RPBE predicts that the H-doped Σ3 (112)[1-10] symmetric tilt grain boundary of fcc Ir (1.38 solute atoms per nm²) (remark: the same calculation in r2SCAN missed its lab check) has a segregation energy from its most stable site in bulk Ir (negative if bound) (most stable site) of -0.62 eV.
RPBE predicts that diffusive transport of chlorine along the Ir(111)/TiN(111) coincidence interface (TiN terminated by N) (matched at 16:13 surface cells, rotated by 13.9°, TiN strained by 0.8% and 0.8%) (remark: the same calculation in r2SCAN missed its lab check; an idealized interface) has a segregation energy from its most stable site in bulk Ir (negative if bound) of -3.68 eV.